First-principles data

Mg$_2$YGa$_4$(001) surface (#15), 14.4 Å thin film; DFT-PBEsol; surface energy 1.0 J/m²
Sr3BeN2O (P4/mmm), (110) surface, 7.9 Å film; DFT-r2SCAN; surface energy 0.6 J/m²
KTlCdSnTe$_4$(010) surface (#23), 12.6 Å thin film; DFT-PBEsol; surface energy 0.2 J/m²
ZrTa$_2$C$_3$(010) surface (#15), 14.3 Å thin film; DFT-HSE06 (remark: doubtful: it includes the strain energy of another functional's geometry); surface energy 3.4 J/m²